First-principles data

Calculations on the aqueous conversion of [Co(SO4)2(H2O)4]²⁻ (octahedral, quartet, ligand bound by 2 sulfuryl O) to [Co(SO4)2(H2O)3]²⁻ (octahedral, quartet, ligand bound by 3 sulfuryl O) (balanced by liquid water; ligand, in any protonation state: sulfate) with ωB97M-V/SMD//B3LYP-D4 with no outer waters (remark: not checked against measurements) yield a standard Gibbs energy change at 25 °C of 1.6 kJ/mol. Calculations on CH3CHNCH3 adsorbed on Ni/Si-terminated NiSi(111) with RPBE//rev-vdW-DF2 (remark: the same calculation in rev-vdW-DF2 missed its lab check on binding energies) yield a harmonic free energy of adsorption at 10 Pa (200 °C) of 0.39 eV, a harmonic free energy of adsorption at 10 Pa (300 °C) of 0.68 eV and a harmonic free energy of adsorption at 10 Pa (400 °C) of 0.97 eV. With RPBE//r2SCAN+rVV10, we obtain for the reaction Hf* + 4 Cl* + 3 HBr(g) → Hf vacancy + HfClBr3(g) + 3 HCl(g) at a top Hf atom (originally bonded to 4 O and 3 Cl) on chlorinated m-HfO2(-111) with 9.2 Cl/nm² (1.31 nm² cell) (remark: r2SCAN+rVV10 missed its lab check on which materials etch; includes the strain of a crowded layer; may include a rearrangement of the surface) an overall reaction energy per atom removed of -2.41 eV. Calculations on a •Si≡Si_3 centre near the interface of Si(001)/SiO2/HfO2 (0.6 Å into the Si from interface 4, the lower (001) face of Si against SiO2, total charge 0, reaction: Si• + H2O → Si-OH + H) with LC-ωPBE + transition-state theory with a kT/h prefactor (remark: one path at one site in one model; the released atom ends up bonded, not free; not checked against measurements) yield a log10 of the zero-point-corrected forward rate per second (at 125 °C) of -2.0, a log10 of the zero-point-corrected forward rate per second (at 400 °C) of 4.3, a log10 of the zero-point-corrected reverse rate per second (at 125 °C) of 0.3 and a log10 of the zero-point-corrected reverse rate per second (at 400 °C) of 5.7. With RPBE//r2SCAN+rVV10, we obtain for the etch step (*Ge)2(*SiF)GeF + HF(g) → (*Ge)(*SiF)GeF2 + *GeH (HF breaking the Ge-Ge back bond) on Si0.5Ge0.5(100)-(2×1), with one F on each dimer atom (1.22 nm² cell) (remark: not checked against measurements; one random arrangement of the alloy) an adsorption energy before reaction (negative if bound) of -0.13 eV and a reaction energy (from the separated reactants to the product) of 0.49 eV. With r2SCAN+rVV10//rev-vdW-DF2, we obtain for SiI2CH3 adsorbate on the silicon-terminated (111) face of TiSi2 in the C54 structure (remark: the same calculation in rev-vdW-DF2 missed its lab check) a formation energy (against CH4(g), SiH4(g), HI(g) and H2(g)) of -2.29 eV. Calculations on a coherent rutile TiO2/SiO2 multilayer with periodic (110) stacking (2 and 2 cation planes in turn, stress-free, space group Pma2, the ideal rutile cell's axes a ≤ b) with DFT (LDA) (remark: the same calculation in PBEsol on the r2SCAN+rVV10 structure missed its lab check; its symmetry isn't settled) yield an optical permittivity along a of 5.29, an optical permittivity along b of 5.29 and an optical permittivity along c of 6.44. Calculations on F on O's site in rutile TiO2 in P42/mnm (charge 0, spin 1/2, about Cs symmetry) with r2SCAN on HSE06 geometries yield a net spin on all the F atoms of 0.01 electrons, a net spin on all the O atoms of 0.01 electrons and a net spin on all the Ti atoms of 0.98 electrons. Calculations on the aqueous conversion of [Ga(NH3)2(OH)(H2O)3]²⁺ (octahedral, singlet) to [Ga(NH3)2(OH)(H2O)2]²⁺ (trigonal bipyramidal, singlet) (balanced by liquid water) with LC-ωPBE-D3(BJ)/SMD//B3LYP-D4 with no outer waters (remark: not checked against measurements) yield a standard Gibbs energy change at 25 °C of -4.8 kJ/mol. Calculations on AlClI_ad → AlCl_ad + I_ad on Al-terminated γ-TiAl (110) with harmonic transition-state theory on r2SCAN+rVV10//rev-vdW-DF2 (remark: the same calculation in rev-vdW-DF2 missed its lab check on barriers; the slab's lower magnetic state isn't used) yield a log10 of the forward rate constant in s⁻¹ (200 °C) of 10.2, a log10 of the forward rate constant in s⁻¹ (300 °C) of 10.6, a log10 of the forward rate constant in s⁻¹ (400 °C) of 10.9 and a log10 of the backward rate constant in s⁻¹ (300 °C, per site at unit coverages) of 11.6. With PBEsol ΔSCF on r2SCAN geometries, we obtain for a complex of a substitutional nitrogen dopant and a substitutional selenium dopant in diamond cubic Si in Fd-3m (charge +1, atom: Si with 1 N at 1.83 Å and 3 Si at 2.35 to 2.43 Å, 1.8 Å from the defect) (remark: such values missed their lab check; one k-point can split like atoms by about 0.3 eV; the frozen core may make Si's shifts 10 to 20% too large) a core-level Si 2p binding-energy shift (relative to the perfect crystal) of 1.07 eV. With RPBE//rev-vdW-DF2, we obtain for the reaction Cu(hfac)(vtms)* → Cu(vtms)* + hfac* on Al-terminated θ-CuAl2(001) precovered with 21.9 Cu per nm² (1.83 nm² cell, hfac: hexafluoroacetylacetonate, vtms: vinyltrimethylsilane, SiC5H12) (remark: the saddle has no imaginary mode on a rigid slab; the surface itself rearranges; counts from the reactant's rearranged layer; the layer is metastable; the top lies below the separated reactants or products) an energy of the transition state relative to the gas-phase reactant of 0.19 eV.